Computed values

an extra O atom in amorphous W36Si14N50, in one cell, at the most stable site, with nearby atoms Si 1.67, W 2.20, W 2.51, W 2.58 Å away, without zero-point energy by RPBE on rescaled r²SCAN geometries (remark: not checked against measurements; a learned potential made the glass) -> incorporation energy per atom at the most stable site (triplet O$_2$ gas reference) -3.52 eV
gaseous MnF2, name: manganese difluoride by G0W0@ωB97X-D3(BJ)//ωB97X-D3(BJ) (remark: not checked against measurements) -> ionization energy of occupied level 1, counted from the highest, degenerate levels grouped 11.7 eV, ionization energy of occupied level 2, counted from the highest, degenerate levels grouped 12.2 eV, ionization energy of occupied level 3, counted from the highest, degenerate levels grouped 13.8 eV, ionization energy of occupied level 4, counted from the highest, degenerate levels grouped 14.2 eV, ionization energy of occupied level 5, counted from the highest, degenerate levels grouped 14.4 eV, ionization energy of occupied level 6, counted from the highest, degenerate levels grouped 15.5 eV
h-BN-like ZnO with 8.33% Be substitution on the cation sublattice, layers constrained to be planar, lattice-matched in plane to wurtzite (0001), biaxially strained by -1%, one SQS supercell (Zn$_{44}$Be$_4$O$_{48}$) by r²SCAN+rVV10 -> effective CN of Zn 3.3, average bond length of Zn 1.881 Å, effective CN of Be 3.0, average bond length of Be 1.527 Å, effective CN of O 2.9, average bond length of O 1.805 Å
germanium vacancy near the interface of SiO$_2$ with the (001) surface of relaxed Si$_{0.25}$Ge$_{0.75}$, 2.1 Å into Si$_{0.25}$Ge$_{0.75}$ from interface 2, 2 Ge/2 Si-bonded site, E$_F$ at VBM(Si$_{0.25}$Ge$_{0.75}$), Ge reservoir by HISS (remark: one site in one model; not converged with the cell's size; not checked against measurements) -> ΔH$_f$ (q = +1) 3.47 eV, ΔH$_f$ (q = 0) 3.43 eV
cubic AlGa$_3$P$_4$ (P-43m), aluminum-site nickel (NiAl), ordered phase of the alloy by DD-RSH-CAM (remark: less sure for a partly filled d or f shell; this method missed its lab check) -> acceptor level (0/−1) above E$_v$ 0.25 eV, acceptor level (0/−1) below E$_c$ 2.13 eV
Hf on Si's site near the interface of pseudomorphic Si0.75Ge0.25 on Si(001), 2.1 Å from the interface 1 plane, in Si$_{0.75}$Ge$_{0.25}$, coordinated to 4 Si by r²SCAN (remark: one site in one model; shallow levels aren't counted) -> defect charge q stable over the whole Si$_{0.75}$Ge$_{0.25}$ bandgap 0.00 e
bare Al(111), ordered monolayer of the carboxylic acid C13H10O2 (R-COOH → RCOO* + ½ H2, R = biphenyl-4-yl), 4.84 molecules per nm², 2 per cell by rev-vdW-DF2 (remark: not checked against measurements; a thicker slab binds a little more weakly) -> monolayer formation energy per molecule from the uncoated substrate and the vapor (negative values favorable) -2.48 eV, area-normalised energy of reaction between the uncoated substrate and the vapour (negative when exothermic) -12.0 eV/nm²
α-Al2O3 (R-3c), Ta on Al's site, neutral, 2 unpaired electrons, 1e20 defects/cm³ by PBEsol (partly with r²SCAN force constants) + T-matrix and Boltzmann transport (remark: the same calculation in r2SCAN missed its lab check; leaves out scattering by the defect's spin or reorientation; sensitive to a small gap between the defect's levels) -> mean phonon relaxation rate due to defect scattering at 2 THz 6.9 ns⁻¹, mean phonon relaxation rate due to defect scattering at 3 THz 140 ns⁻¹, mean phonon relaxation rate due to defect scattering at 4 THz 460 ns⁻¹, mean phonon relaxation rate due to defect scattering at 6 THz 160 ns⁻¹, mean phonon relaxation rate due to defect scattering at 8 THz 140 ns⁻¹, mean phonon relaxation rate due to defect scattering at 12 THz 140 ns⁻¹